a free-standing (101) film of 8 cation layers cut from polar orthorhombic (Pca21) HfO2, polar axis c, with 1 H2O taken up on each face per 36 Å² cell | r2SCAN+rVV10 (remark: not checked against measurements; it may have no barrier to the lower form; only metastable) | (d_1,2 − d<sub>bulk</sub>)/d<sub>bulk</sub> for cation planes numbered from the +P face -17.1 % | (d_2,3 − d<sub>bulk</sub>)/d<sub>bulk</sub> for cation planes numbered from the +P face 6.6 % | (d_3,4 − d<sub>bulk</sub>)/d<sub>bulk</sub> for cation planes numbered from the +P face -0.5 % | (d_4,5 − d<sub>bulk</sub>)/d<sub>bulk</sub> for cation planes numbered from the +P face 2.3 % | (d_5,6 − d<sub>bulk</sub>)/d<sub>bulk</sub> for cation planes numbered from the +P face 1.7 % | (d_6,7 − d<sub>bulk</sub>)/d<sub>bulk</sub> for cation planes numbered from the +P face 5.2 %
free-standing (111) slab of polar orthorhombic (Pca21) Hf<sub>0.5</sub>Zr<sub>0.5</sub>O<sub>2</sub> with 5 cation layers, spontaneous polarization along c, Hf/Zr/Hf/Zr plane sequence, top and bottom surfaces each with 1 HCl added per 45 Å² | r2SCAN+rVV10 (remark: not checked against measurements) | (d_1,2 − d<sub>bulk</sub>)/d<sub>bulk</sub> for cation planes numbered from the +P face -1.4 % | (d_2,3 − d<sub>bulk</sub>)/d<sub>bulk</sub> for cation planes numbered from the +P face 0.9 % | (d_3,4 − d<sub>bulk</sub>)/d<sub>bulk</sub> for cation planes numbered from the +P face 0.9 % | (d_4,5 − d<sub>bulk</sub>)/d<sub>bulk</sub> for cation planes numbered from the +P face 0.3 %
unsupported 4-cation-layer ZrO<sub>2</sub> (001) slab cleaved from the monoclinic P21/c phase, pristine surface | r2SCAN+rVV10 (remark: this method missed its lab check) | cation layer 1–2 spacing change vs. bulk (layer 1 at surface, avg. of both sides) 2.1 % | cation layer 2–3 spacing change vs. bulk (layer 1 at surface, avg. of both sides) 2.2 %